At the rev-vdW-DF2//r2SCAN+rVV10 level, the reaction Si-H* + Ru(EtCp)2 → Si-Ru(EtCp)* + EtCpH (Ru(EtCp)2 = bis(ethylcyclopentadienyl)ruthenium) on (2×1)-reconstructed Si0.5Ge0.5(100) with each dimer atom capped by one H (1.22 nm² cell) (remark: r2SCAN+rVV10 missed its lab check on barriers; a lower path may exist; one random arrangement of the alloy) shows an activation barrier from the adsorbed state of 1.54 eV and an E_TS − E(separated reactants) of 0.92 eV.
At the transition-state theory on r2SCAN+rVV10 level, the reaction Ru(C5H5)* + H2 → RuH(C5H5)* + H* (with that H on an atom that held the fragment) on a-Ta2O5 (4.7 OH nm⁻²) holding the O-Ru(C5H5)* left by the reaction of bis(cyclopentadienyl)ruthenium with O-H*, which releases cyclopentadiene (1.27 nm² cell, gas at 10 Pa) (remark: not checked against measurements; one patch of a glass that a learned potential made; the slab has a lower form) shows a decadic logarithm of the reverse reaction rate constant, k in s⁻¹, at 250 °C of 6.4.
According to r2SCAN+rVV10, the reaction Ru(tmm)(CO)3 → Ru(tmm)(CO)2* + CO* (Ru(tmm)(CO)3 = tricarbonyl(trimethylenemethane)ruthenium) at a full inhibitor layer of 1,3-diisopropylimidazol-2-ylidene (bound by IiPr → IiPr*; 1.3 per nm²) on pristine Cu(111) (1.48 nm² cell) (remark: not checked against measurements; the inhibitors move aside, over an unknown barrier) has an E(adsorbed products) − E(separated reactants) of -0.60 eV.
At the transition-state theory on r2SCAN+rVV10 level, (cyclopentadienyl)tris(dimethylamido)hafnium adsorbed on (101)-oriented α-cristobalite SiO2 with single ≡Si–OH groups at a surface concentration of 4.9 nm⁻² (1.63 nm² cell, gas at 10 Pa) (remark: not checked against measurements) shows a log10 of the fractional coverage of physisorbed or chemisorbed intact molecules in equilibrium with the gas at 250 °C, not counting reactions of -5.5.
At the optB88-vdW//r2SCAN+rVV10 level, the reaction MoCl5 → MoCl4* + Cl* at a full inhibitor layer of butylsilane (bound by SiH3(nBu) → SiC4H11* + ½ H2; 4.7 per nm²) on pristine W(110) (1.48 nm² cell) (remark: not checked against measurements; other bonds change too; the inhibitors move aside, over an unknown barrier; the top is only an upper limit; the top may be a constrained point on the way into the layer) shows an inhibitor-induced shift in transition-state energy (inhibited minus uninhibited surface, each at its best site) of 5.66 eV.
According to transition-state theory on ωB97M-V//r2SCAN+rVV10, the reaction [C6H5N]H* + Hf(NMe2)4 → [C6H5N]Hf(NMe2)3* + HNMe2 (Hf(NMe2)4 = tetrakis(dimethylamido)hafnium) at a full inhibitor layer of aniline (bound by aniline + OH* → C6H6N* + H2O; 4.6 per nm²), less one molecule per cell, on hydroxylated m-HfO2(-111) (2.3 terminal OH/nm², 2.3 bridging OH/nm²) (1.31 nm² cell, gas at 10 Pa) (remark: not checked against measurements; from a constrained structure, not a true saddle; the final products' energy is unknown; with estimated vibrations) has a log10(r_net / s⁻¹) per site at 150 °C, competing reactions neglected of -46.5, a log10(r_net / s⁻¹) per site at 250 °C, competing reactions neglected of -39.3 and a log10(r_net / s⁻¹) per site at 350 °C, competing reactions neglected of -34.4.
At the transition-state theory on optB88-vdW//r2SCAN+rVV10 level, the reaction C2H6ClSi* → CH3* + CH3ClSi* at a full inhibitor layer of dichlorodimethylsilane (bound by SiMe2Cl2 → SiC2H6Cl* + Cl*; 1.7 per nm²) on bare TiN(100) surface (1.78 nm² cell) (remark: r2SCAN+rVV10 missed its lab check on layers' densities and losses; with estimated vibrations) shows an Arrhenius activation energy for the forward reaction (250 °C) of 1.74 eV, a decadic logarithm of the rate constant for the forward step in s⁻¹ at 250 °C of -3.5 and a log₁₀ of the forward reaction rate per surface site (s⁻¹) at 250 °C, back reaction ignored of -3.5.
According to transition-state theory on rev-vdW-DF2//r2SCAN+rVV10, the reaction [C12H28NSi]* + HfCl4 → Cl* + [C12H28NSi]HfCl3* at a full inhibitor layer of (dimethylamino)dimethyl(octyl)silane (bound by SiMe2(nOct)(NMe2) → SiC12H28N* + ½ H2; 1.9 per nm²) on pristine Ru(0001) (1.57 nm² cell, gas at 10 Pa) (remark: not checked against measurements; an unconfirmed saddle; with estimated vibrations) has a log10(k/s⁻¹) from the adsorbed state at 250 °C of 1.9.
According to r2SCAN+rVV10, the reaction Hf(NEtMe)4 → Hf(NEtMe)3* + NEtMe* (opening one of the surface's Si-Si bonds; Hf(NEtMe)4 = tetrakis(ethylmethylamido)hafnium) on Si(100)-(2×1), with one Cl on each dimer atom (1.18 nm² cell) (remark: crowded by its periodic images) has a d_TS(Hf–Si) of the bond formed in the reaction of 3.28 Å, a d_TS(N–Si) of the bond formed in the reaction of 1.78 Å, a d_TS(Hf–N) of the bond cleaved in the reaction of 2.89 Å, a Si-Si distance at the transition state, for a bond that the reaction breaks of 3.52 Å and a lower bound on the imaginary frequency of the transition state of 48 1/cm.
According to transition-state theory on HSE06-D3(BJ)//r2SCAN+rVV10, the reaction [C6H6N]* + MoO2Cl2 → Cl* + [C6H6N]MoO2Cl at a full inhibitor layer of aniline (bound by aniline + OH* → C6H6N* + H2O; 4.9 per nm²), less one molecule per cell, on wurtzite ZnO(0001) surface hydroxylated with 5.6 OH/nm² at bridging sites (1.44 nm² cell, gas at 10 Pa) (remark: not checked against measurements; an unconfirmed saddle; the polar slab has an unscreened field; with estimated vibrations) has a log10(r_net / s⁻¹) per site at 250 °C, competing reactions neglected of 4.0, a log10(r_net / s⁻¹) per site at 400 °C, competing reactions neglected of 3.2 and a log10(r_net / s⁻¹) per site at 550 °C, competing reactions neglected of 2.4.
At the transition-state theory on optB88-vdW//r2SCAN+rVV10 level, the reaction O-H* + Hf(NMe2)4 → O-Hf(NMe2)3* + HNMe2 (Hf(NMe2)4 = tetrakis(dimethylamido)hafnium) at a full inhibitor layer of acetylacetone (enol) (bound by Hacac + OH* → C5H7O2* + H2O; 2.5 per nm²), less one molecule per cell, on model ruthenium native oxide, disordered RuO2 on Ru(0001), OH density 3.8 per nm² (1.57 nm² cell, gas at 10 Pa) (remark: not checked against measurements; an unconfirmed saddle; its electronic state is in doubt; one patch of a glass that a learned potential made; other bonds change too; with estimated vibrations) shows a log10(r_net / s⁻¹) per site at 150 °C, competing reactions neglected of 4.1, a log10(r_net / s⁻¹) per site at 250 °C, competing reactions neglected of 4.1 and a log10(r_net / s⁻¹) per site at 350 °C, competing reactions neglected of 4.0.
At the r2SCAN+rVV10 level, the reaction MoF6 → MoF4* + F* + F* at a full inhibitor layer of acetic acid (bound by AcOH → C2H3O* + O* + ½ H2; 3.9 per nm²) on pristine Mo(110) (1.54 nm² cell) (remark: not checked against measurements) shows an E(adsorbed products) − E(separated reactants) of -2.13 eV.
At the transition-state theory on optB88-vdW//r2SCAN+rVV10 level, the reaction [C6H5N]H* + MoO2Cl2 → [C6H5N]MoOCl2(OH)* at a full inhibitor layer of aniline (bound by aniline + OH* → C6H6N* + H2O; 3.6 per nm²) on OH-covered wurtzite CoO(0001) (5.7 bridging OH/nm²) as a model for the native oxide on Co (1.40 nm² cell, gas at 10 Pa) (remark: not checked against measurements; an unconfirmed saddle; its electronic state is in doubt; this method nearly closes the oxide's gap; with estimated vibrations) shows a log10(k/s⁻¹) from the adsorbed state at 400 °C of -4.4.
According to r2SCAN+rVV10, the reaction RuCp2 → C10H9Ru* + H* (by C-H scission; RuCp2 = bis(cyclopentadienyl)ruthenium) on bare TiC(100) surface (1.21 nm² cell) (remark: not checked against measurements) has a reaction energy from the separated reactants to the adsorbed products, with the surface annealed of -1.48 eV.
According to r2SCAN+rVV10, tetrakis(dimethylamido)hafnium adsorbed on a full inhibitor layer of (dimethylamino)trimethylsilane (bound by SiMe3(NMe2) + H* → SiC3H9* + C2H7N; 2.3 per nm²), less one molecule per cell, on hydroxylated rutile SnO2(110), with 4.7 terminal OH and 4.7 bridging OH per nm² (1.29 nm² cell) (remark: not checked against measurements; sensitive to the slab's thickness) has an adsorption energy for molecular (undissociated) adsorption, negative if favorable of -1.10 eV.
According to transition-state theory on HSE06-D3(BJ)//r2SCAN+rVV10, bis(ethylbenzene)molybdenum adsorbed on β-Si3N4(0001) slab carrying 6.0 OH and 6.0 NH surface groups per nm² (1.50 nm² cell) (remark: not checked against measurements; the slab has a lower form) has a k_B T² d ln k_des/dT for molecular desorption at 250 °C of 0.87 eV, a log10 k_des (k_des in s⁻¹) for desorption of the intact molecule at 150 °C of 7.8, a log10 k_des (k_des in s⁻¹) for desorption of the intact molecule at 250 °C of 9.8, a log10 k_des (k_des in s⁻¹) for desorption of the intact molecule at 350 °C of 11.1 and a log10 k_des (k_des in s⁻¹) for desorption of the intact molecule at 450 °C of 12.1.
According to transition-state theory on rev-vdW-DF2//r2SCAN+rVV10, the reaction Hf(NMe2)4 → Hf(NMe2)3* + NMe2* (Hf(NMe2)4 = tetrakis(dimethylamido)hafnium) at a full inhibitor layer of aniline (bound by aniline → C6H6N* + ½ H2; 3.9 per nm²) on bare cubic TaN(100), distorted (1.54 nm² cell, gas at 10 Pa) (remark: not checked against measurements; a structure isn't fully relaxed; from a constrained structure, not a true saddle; its electronic state is in doubt; the ideal slab's distortion is peculiar to this cell; with estimated vibrations) has a log10(k/s⁻¹) from the adsorbed state at 250 °C of -33.7.
According to rev-vdW-DF2//r2SCAN+rVV10, the reaction Mo(PhEt)2 → Mo(PhEt)* + PhEt (Mo(PhEt)2 = bis(ethylbenzene)molybdenum) on amorphous Si2N2O substrate exposing 1.7 NH2, 3.4 OH and 3.4 NH sites per square nanometer (1.18 nm² cell) (remark: r2SCAN+rVV10 missed its lab check on barriers; a lower path may exist; a spin crossing wasn't calculated; a structure isn't fully relaxed; crowded by its periodic images; its edge-sharing tetrahedra may be unusually reactive; one patch of a glass that a learned potential made; the products lie above the transition state; the saddle may be that of another motion; the slab has a lower form) has an activation barrier from the adsorbed state of 2.95 eV and an E_TS − E(separated reactants) of 2.14 eV.